Calculated properties

According to r2SCAN+rVV10, KAg3Br4 (Pm-3m) has a net magnetic moment μ of 0.00 Bohr magnetons per atom.
According to r²SCAN, GeLaPt<sub>2</sub> (Cmcm, No. 63) has a mass density of 12.06 g/cm3, an energy relative to the most stable decomposition products of 11 meV atom⁻¹, an E<sub>coh</sub> per atom of 5.88 eV/atom and a total DOS at the Fermi energy of 0.62 per eV per atom.
According to PET-MAD corrected by r2SCAN, by classical dynamics, Li<sub>4</sub>O<sub>5</sub>Te (P-1, No. 2) (remark: an upper limit) has a base-10 logarithm of the lithium tracer diffusivity D* (or its upper bound) at 600 K and 2% vacancies on the Li sublattice, by MD using a DFT-corrected machine-learning potential of -7.24 cm²/s and a log₁₀ σ_Li (ionic, 600 K, 2% of Li sites vacant, value or upper limit) of -1.99 log₁₀ of S/cm.
At the PBEsol level, CrVO4-type InPO4 (Cmcm) shows a net magnetic moment μ of 0.00 Bohr magnetons per atom.